DFT results

| Crystal | Symmetry | System | expt. | Theory | Remark | Result |
|---|---|---|---|---|---|---|
| LiVPO4 | Cmcm | at 300 K | - | r2SCAN+U | - | a-axis lattice thermal conductivity 16 W/mK; lattice thermal conductivity κl in the b direction 14 W/mK; LTC along the c-axis 16 W/mK |
| In4As3P | Pmm2, No. 25 | - | - | HSE06 with spin–orbit coupling | - | ni at 600 K 1.6e+16 per cm³; ni at 900 K 2.4e+17 per cm³ |
| PtPdTeO6 | P-31c, No. 163 | - | - | r2SCAN | - | frequency of the highest phonon mode 664 cm-1; ωLO,max at Γ 650 cm-1; centroid of the phonon DOS 385 cm-1; Debye temperature from the first moment of the phonon density of states 739 K; widest gap in the phonon density of states 136 cm-1; zero-point vibrational energy (ZPVE) 71.6 meV/atom |
| yttrium bismuth sulfide (Y2Bi4S9) | P-3c1, No. 165 | - | - | r2SCAN+rVV10 | - | one-dimensional rms displacement of Y atoms at 0 K 0.042 angstrom; one-dimensional rms displacement of Bi atoms at 0 K 0.037 angstrom; one-dimensional rms displacement of S atoms at 0 K 0.057 angstrom |
| Sn3As2Te2S4 | R-3m, No. 166 | mobile electrons | - | r2SCAN with spin–orbit coupling | The undoped crystal's own electrons and holes change the coefficient by 10 μV/K or more up to 10¹⁸ per cm³ at 300 K, up to 10¹⁹ at 600 K and up to 10²⁰ at 900 K, and the second set's often at heavier doping and lower temperature too. Those values, of which some even have their sign reversed, hang on the gap, and on giving electrons and holes the same relaxation time. r2SCAN usually makes a gap too narrow. HSE06 gives these bands a gap of 0.18 eV | S (900 K, doping 1e+18 cm⁻³) 57 μV/K; S (900 K, doping 1e+19 cm⁻³) 32 μV/K; S (900 K, doping 1e+20 cm⁻³) -135 μV/K; S (900 K, doping 1e+21 cm⁻³) -102 μV/K |
| HfNi2Si2 | I4/mmm | - | - | r2SCAN | - | F_vib(50 K) 46 meV/atom; F_vib(100 K) 44 meV/atom; F_vib(200 K) 30 meV/atom; F_vib(298 K) 8 meV/atom; F_vib(600 K) -102 meV/atom; F_vib(1000 K) -305 meV/atom |
| GaAlP2 | R3m | - | - | r2SCAN | - | frequency of the highest phonon mode 475 cm-1; ωLO,max at Γ 475 cm-1; centroid of the phonon DOS 280 cm-1; Debye temperature from the first moment of the phonon density of states 537 K; widest gap in the phonon density of states 0 cm-1; zero-point vibrational energy (ZPVE) 52.0 meV/atom |
| MoSBr | F-43m, No. 216 | mobile electrons | - | r2SCAN with spin–orbit coupling | The undoped crystal's own electrons and holes change the coefficient by 10 μV/K or more up to 10¹⁸ per cm³ at 900 K, and the second set's often at heavier doping and lower temperature too. Those values hang on the gap, and on giving electrons and holes the same relaxation time. r2SCAN usually makes a gap too narrow. HSE06 gives these bands a gap of 1.72 eV | S (600 K, doping 1e+18 cm⁻³) -640 μV/K; S (600 K, doping 1e+19 cm⁻³) -442 μV/K; S (600 K, doping 1e+20 cm⁻³) -248 μV/K; S (600 K, doping 1e+21 cm⁻³) -84 μV/K |
| PbFe2As2O10H2 | C2/m, No. 12 | - | PbFe2As2O10H2 (carminite, Cccm): density = 5.46 g/cm³ (X-ray cell) | r2SCAN+U | - | formation energy relative to the convex hull 6 meV/atom; ρ_calc 5.30 g cm⁻³; formation energy per atom including spin-orbit coupling -1.465 eV atom⁻¹ |
| AlGaMgTe3Se | P1, No. 1 | holes in the valence band | - | HSE06 with spin–orbit coupling | - | S (900 K, doping 1e+18 cm⁻³) 706 μV/K; S (900 K, doping 1e+19 cm⁻³) 508 μV/K; S (900 K, doping 1e+20 cm⁻³) 315 μV/K; S (900 K, doping 1e+21 cm⁻³) 144 μV/K |
| silver iron vanadium oxide (AgFeV2O7) | P-1, No. 2 | - | - | r2SCAN+U | - | net magnetization 0.0 μB per atom |
| bismuth iron platinum oxide (BiFePtO6) | P-31c, No. 163 | T/K = 300 | - | r2SCAN+U | - | cutoff frequency for 50% of the phonon heat transport in 100 nm grains 80 cm-1; cutoff frequency for 90% of the phonon heat transport in 100 nm grains 159 cm-1 |
| Fe2WO6 | Pbcn | at 600 K | - | r2SCAN+U | - | a-axis lattice thermal conductivity 2.7 W/mK; lattice thermal conductivity κl in the b direction 2.1 W/mK; LTC along the c-axis 3.4 W/mK |
| Te2Se | R3m | Se 3d core level, reference: 2H-NbSe2, in space group 194 | - | r2SCAN | - | VBM-referenced binding energy (BE) 53.08 eV; core-level shift (CLS) -0.02 eV; initial-state component of the XPS chemical shift 0.28 eV; screening contribution to ΔEB -0.30 eV |
| marcasite-type RuN2 | - | - | - | r2SCAN | - | ρ(300 K) 32 μΩ cm |
| Y-Zn compound Y2Zn17 | R-3m, No. 166 | - | - | r2SCAN | - | plasma frequency 4.5 eV; root-mean-square Fermi velocity 0.76 ×10⁶ m/s; ħω_ln 14 meV; α²F(ω)/ω-weighted RMS phonon energy 16 meV; product λ⟨ω²⟩ of electron-phonon coupling strength and mean-square phonon energy 76 meV²; phonon energy at which the cumulative electron-phonon coupling λ(ω) reaches half its total 15 meV |
| Sm-Mg-Tl compound SmMgTl | P-62m, No. 189 | - | - | HSE06 | - | undoped thermopower S at room temperature with relaxation time inversely proportional to the DOS 11 μV/K; undoped thermopower S at 600 K with relaxation time inversely proportional to the DOS 15 μV/K; undoped thermopower S at 900 K with relaxation time inversely proportional to the DOS 15 μV/K |
| palladium aluminum chromium sulfide (PdAlCr4S8) | I-4m2, No. 119 | T/K = 300 | - | r2SCAN | - | Λ_median of heat-carrying phonons 120 nm; median phonon group velocity (heat-carrying modes) 3.0 km/s; median lifetime of heat-carrying phonons 29 ps |
| AgCd2GaS4 | I-42m | - | - | r2SCAN | - | dω/dP of the highest-frequency phonon 8.0 cm-1/GPa; mode gamma of the highest-energy phonon 1.51; lowest Grüneisen parameter among modes from 50 cm-1 upward -0.5; incompressibility 64 GPa |
| wurtzite ZnTe | P63mc, No. 186 | - | - | r2SCAN | - | temperature coefficient of the valence band edge at room temperature (fixed lattice) 0.13 meV/K; ZPR_v at fixed lattice constants 19 meV; VBM renormalization at room temperature without thermal expansion 50 meV |
| CaPS4 | P-1, No. 2 | - | - | r2SCAN+rVV10 | without LO-TO splitting | top zone-centre optical mode 626 cm-1 |
| NaH2PO4·H2O | Pna21, No. 33 | - | - | r2SCAN | signs depend on the cell's orientation | SHG coefficient d33 0.40 pm/V; SHG coefficient d31 -0.20 pm/V; SHG coefficient d32 -0.09 pm/V |
| Li2BeSiO4 | C2221 | - | - | r2SCAN | - | single-crystal elastic constant C44 93.9 GPa; single-crystal elastic constant C55 86.8 GPa; single-crystal elastic constant C66 48.3 GPa |
| strontium carbide (Sr2C3) | Fdd2, No. 43 | mobile electrons | - | HSE06 with spin–orbit coupling | - | S (900 K, doping 1e+18 cm⁻³) -751 μV/K; S (900 K, doping 1e+19 cm⁻³) -553 μV/K; S (900 K, doping 1e+20 cm⁻³) -355 μV/K; S (900 K, doping 1e+21 cm⁻³) -159 μV/K |